According to B2GP-PLYP-D3(BJ)//ωB97X-D3(BJ), the dissociative (e,2e) reaction of gas-phase PH2(NCO) leading to neutral PH(NCO) and the H⁺ ion (remark: not checked against measurements) has a thermochemical threshold E_th(0 K) of 16.72 eV.

At the scalar-relativistic Hartree-Fock level, a free pair of neutral iodine and bismuth atoms (lowest electronic state found, classical scattering by the repulsive part of the potential, by centre-of-mass energy) (remark: not checked against measurements) shows a diffusion cross section at 100 eV of 6.53 Å², a diffusion cross section at 300 eV of 4.18 Å², a diffusion cross section at 1000 eV of 2.42 Å² and a diffusion cross section at 3000 eV of 1.34 Å².

At the r2SCAN+rVV10 level, N2O adsorbed on hydroxylated α-Al2O3(0001), with 15.3 bridging OH per nm² (coverage 0.73 per nm², intact) shows a shortest donor-H-to-acceptor distance in O-H···O hydrogen bonds from the surface of 2.23 angstrom, a largest-magnitude change in N-N bond length on adsorption (signed) of -0.003 angstrom and a maximum adsorption-induced N–O bond length change of 0.001 angstrom.

At the PBEsol + non-self-consistent spin-orbit coupling on rescaled r2SCAN geometries level, a freestanding 1.76-nm-thick (111)-oriented thin film of Rh [Fm-3m] (8 atomic layers, 300 K, current along [1-21]) (remark: not checked against measurements; the relaxation wasn't fully converged; functionals differ widely on its moments) shows a ballistic conductance per unit width of 38.8 G₀/nm, a ballistic conductance per unit cross-sectional area of 1.72 ×10¹⁵ S/m², a ballistic G/A as a fraction of the bulk value of 0.756 and an electrical conductivity normalized to the bulk value for the same constant relaxation time of 0.632.

At the optB88-vdW//r2SCAN+rVV10 level, the reaction Hf(MeCp)2Me(OMe) → Hf(MeCp)2(OMe)* + Me* (Hf(MeCp)2Me(OMe) = methoxo(methyl)bis(methylcyclopentadienyl)hafnium) on clean Mo(110) (1.12 nm² cell) (remark: not checked against measurements) shows an annealed-surface reaction energy, separated reactants to adsorbed products of -2.91 eV.

According to r2SCAN ΔSCF on r2SCAN+rVV10 geometries, an F atom (bonded to C; one of 6 alike) of intact adsorbed hexafluoroacetylacetone (enol) on a-InGaZnO4 functionalized with OH at 6.9 groups/nm² (coverage 0.86 per nm²) (remark: not checked against measurements; one small patch, and a learned potential made the glass; the surface is metastable, as it has a lower form; at best metastable, as a reacted form is lower; a bond of the surface opens) has a F 1s core-level shift vs. C-bonded F lying 1.35 Å from its non-hydrogen neighbour in gaseous Hhfac of -1.28 eV, an initial-state part of the F 1s shift (relative to F bonded to C in gaseous Hhfac, 1.35 Å from its heavy neighbour) of -0.49 eV and a final-state (screening) part of the F 1s shift (relative to F bonded to C in gaseous Hhfac, 1.35 Å from its heavy neighbour) of -0.79 eV.

According to ωB97M-V//ωB97X-D3(BJ), dissociative ionization of gas-phase CrO2I2 by electron impact to give CrOI2⁺ + O + 2e⁻ (remark: not checked against measurements; unsure, as CCSD(T) disagrees; the double hybrid and the other functionals disagree; a ground state's spin is unsure; spin-contaminated) has a thermochemical threshold E_th(0 K) of 13.10 eV.

At the PBE0-D3(BJ) level, gaseous GeCl2(py) (py: pyridine) shows a central-atom-to-ligand Ge-Cl distance of 2.244 angstrom, a central-atom-to-ligand Ge-N distance of 2.157 angstrom, a partial charge on the central Ge from IAO population analysis of 0.51 e and a QTAIM atomic charge q(Ge) at the central atom of 1.13 e.

According to r2SCAN+rVV10, the reaction O-[C5H13O2Si]* + HfCl4 → O-HfCl3* + [C5H13O2Si]Cl at a full inhibitor layer of trimethoxy(propyl)silane (bound by Si(nPr)(OMe)3 + H* → SiC5H13O2* + CH4O; 2.8 per nm²), less one molecule per cell, on amorphous SiO2 with 4.1 OH per 100 Å² of surface (1.45 nm² cell) (remark: an unconfirmed saddle; one patch of a glass that a learned potential made; the slab has a lower form) has an atoms-in-molecules (AIM) charge of the reacting O atom at the transition state of -1.62 e, an atoms-in-molecules (AIM) charge of the reacting Si atom at the transition state of 3.10 e, an atoms-in-molecules (AIM) charge of the reacting Hf atom at the transition state of 2.54 e and an atoms-in-molecules (AIM) charge of the reacting Cl atom at the transition state of -0.70 e.

At the r2SCAN-D4//ωB97X-D3(BJ) level, the gas-phase dissociative ionization e⁻ + SiH2(SMe) → SiH(SMe)⁺ + H + 2 e⁻ (remark: not checked against measurements) shows a thermochemical threshold E_th(0 K) of 10.68 eV.

According to PBE0-D3(BJ)//ωB97X-D3(BJ), I atom elimination from GaClI upon gas-phase electron capture to leave the GaCl⁻ anion (remark: not checked against measurements) has a thermochemical threshold E_th(0 K) of 0.77 eV.

According to PBEsol (partly with r2SCAN force constants) + T-matrix and Boltzmann transport, Sb incorporated on the Al sublattice in AlN (neutral, 1e20 defects/cm³) (remark: the same calculation in r2SCAN missed its lab check) has a mean phonon scattering rate at 2 THz due solely to defect-induced IFC changes of 4.6 ns⁻¹, a mean phonon scattering rate at 3 THz due solely to defect-induced IFC changes of 66 ns⁻¹, a mean phonon scattering rate at 4 THz due solely to defect-induced IFC changes of 330 ns⁻¹, a mean phonon scattering rate at 6 THz due solely to defect-induced IFC changes of 95 ns⁻¹, a mean phonon scattering rate at 8 THz due solely to defect-induced IFC changes of 110 ns⁻¹ and a mean phonon scattering rate at 12 THz due solely to defect-induced IFC changes of 89 ns⁻¹.